First-principles data

c-boron arsenide, Li interstitial defect, charge +1, no free-carrier scattering, 1e20 defects/cm³ / r2SCAN + T-matrix and Boltzmann transport (remark: this method missed its lab check on dopants that give free carriers) / κ_lat at 300 K with boundary scattering (L = 20 nm) 21.6 W/(m K) / κ_lat at 300 K with boundary scattering (L = 100 nm) 72.2 W/(m K) / κ_lat at 300 K with boundary scattering (L = 1000 nm) 198 W/(m K)
α-Ga2O3 in R-3c, Ta on Ga's site, charge +2, no free-carrier scattering, averaged over directions / HSE06 (partly with r2SCAN force constants) + T-matrix and Boltzmann transport (remark: the same calculation in r2SCAN missed its lab check on dopants that give free carriers; the defect's scattering is probably a little low) / κL at 300 K with 1 × 10¹⁷ defects/cm³ 14.7 W/(m K) / phonon thermal conductivity at 300 K and a defect density of 1 × 10¹⁸ cm⁻³ 14.6 W/(m K) / lattice heat conductivity for 1 × 10¹⁹ defects per cubic centimeter at 300 K 14.3 W/(m K) / κ_latt(300 K) at a defect concentration of 1×10²⁰ cm⁻³ 12.1 W/(m K) / lattice thermal conductivity at 300 K for a defect concentration of 1 × 10²¹ cm⁻³ 7.07 W/(m K)
4H-SiC in P63mc, vacancy on Si's site, 4H polytype, quasi-cubic (k) Si site, charge +2, no free-carrier scattering, 1e20 defects/cm³, averaged over directions / HSE06 (partly with r2SCAN force constants) + T-matrix and Boltzmann transport (remark: the same calculation in r2SCAN missed its lab check on dopants that give free carriers; the defect's scattering is probably a little low; the change in the bonds probably reaches beyond the atoms calculated; rough, as its electronic state depends on the k-points; a lower structure may have been missed; this charge state may not be the stable one) / κ_lat at 300 K with boundary scattering (L = 20 nm) 21.0 W/(m K) / κ_lat at 300 K with boundary scattering (L = 100 nm) 38.2 W/(m K) / κ_lat at 300 K with boundary scattering (L = 1000 nm) 63.0 W/(m K)
alpha-aluminum oxide, Ru-for-Al substitution, charge -1, no free-carrier scattering, 1e20 defects/cm³ / HSE06 (partly with r2SCAN force constants) + T-matrix and Boltzmann transport (remark: the same calculation in r2SCAN missed its lab check on dopants that give free carriers; the defect's scattering is probably a little low) / in-plane (⊥ c) lattice thermal conductivity at 300 K 28.4 W/(m K) / c-axis lattice thermal conductivity κL at 300 K 29.0 W/(m K)